## adlayer of Me-amd on Al-terminated NiAl(100), 1.0 nm² cell, Me-amd: N,N'-dimethylacetamidinate
RPBE//rev-vdW-DF2 results
remark: not checked against measurements
average formation energy per adsorbate at a coverage of 1.0 nm⁻², relative to gas-phase CH4, NH3 and H2: 3.46 eV
average formation energy per adsorbate at a coverage of 2.0 nm⁻², relative to gas-phase CH4, NH3 and H2: 3.71 eV
average formation energy per adsorbate at a coverage of 3.0 nm⁻², relative to gas-phase CH4, NH3 and H2: 4.08 eV
average formation energy per adsorbate at a coverage of 4.0 nm⁻², relative to gas-phase CH4, NH3 and H2: 5.05 eV

## atomic carbon on η2-CuAl(001) with Al/Cu termination, b < c < a axis convention, A = 1.23 nm²
RPBE//rev-vdW-DF2 results
remark: not checked against measurements
E_f per adsorbate at 0.8 nm⁻² (average, referenced to CH4(g) and H2(g)): 2.64 eV

## an adlayer of SiF on Ir(100), 1.19 nm² cell
r²SCAN+rVV10//rev-vdW-DF2 results
remark: a forced packing, past saturation
average formation energy per adsorbate at a coverage of 13.4 nm⁻², relative to gas-phase HF, SiH4 and H2: -3.35 eV

## adsorbed C2H5 on the Al/Ru-terminated (110) surface of RuAl, A = 1.01 nm²
rev-vdW-DF2 results
remark: not checked against measurements; a forced packing, past saturation
E_f per adsorbate at 9.9 nm⁻² (average, referenced to CH4(g) and H2(g)): 1.99 eV

## an adlayer of atomic H on Al-terminated D023-ZrAl3(110), 1.47 nm² cell
rev-vdW-DF2 results
remark: not checked against measurements
average formation energy per adsorbate at a coverage of 0.7 nm⁻², relative to gas-phase H2: -0.28 eV
average formation energy per adsorbate at a coverage of 4.1 nm⁻², relative to gas-phase H2: -0.27 eV
average formation energy per adsorbate at a coverage of 6.1 nm⁻², relative to gas-phase H2: -0.23 eV
average formation energy per adsorbate at a coverage of 8.2 nm⁻², relative to gas-phase H2: -0.20 eV
average formation energy per adsorbate at a coverage of 12.2 nm⁻², relative to gas-phase H2: -0.12 eV
average formation energy per adsorbate at a coverage of 20.4 nm⁻², relative to gas-phase H2: -0.06 eV

## an adlayer of atomic P on Rh(100), 1.16 nm² cell
rev-vdW-DF2 results
E_f per adsorbate at 0.9 nm⁻² (average, referenced to PH3(g) and H2(g)): -2.98 eV
E_f per adsorbate at 2.6 nm⁻² (average, referenced to PH3(g) and H2(g)): -2.98 eV
E_f per adsorbate at 5.2 nm⁻² (average, referenced to PH3(g) and H2(g)): -2.90 eV
E_f per adsorbate at 6.0 nm⁻² (average, referenced to PH3(g) and H2(g)): -2.87 eV
E_f per adsorbate at 7.7 nm⁻² (average, referenced to PH3(g) and H2(g)): -2.60 eV
E_f per adsorbate at 8.6 nm⁻² (average, referenced to PH3(g) and H2(g)): -2.39 eV

## Si adlayer on θ-CuAl2(101) (Al/Cu termination), A = 1.41 nm²
optB88-vdW//rev-vdW-DF2 results
remark: not checked against measurements; the surface itself rearranges
E_f per adsorbate at 12.8 nm⁻² (average, referenced to SiH4(g) and H2(g)): 0.06 eV
E_f per adsorbate at 14.9 nm⁻² (average, referenced to SiH4(g) and H2(g)): 0.07 eV

## N/Ni2Al3(10-11) adlayer system with atomic N on the Al termination, A = 1.21 nm²
RPBE//rev-vdW-DF2 results
remark: not checked against measurements
average formation energy per adsorbate at a coverage of 0.8 nm⁻², relative to gas-phase N2: -1.66 eV
average formation energy per adsorbate at a coverage of 2.5 nm⁻², relative to gas-phase N2: -1.60 eV
average formation energy per adsorbate at a coverage of 4.1 nm⁻², relative to gas-phase N2: -1.52 eV
average formation energy per adsorbate at a coverage of 12.4 nm⁻², relative to gas-phase N2: -0.91 eV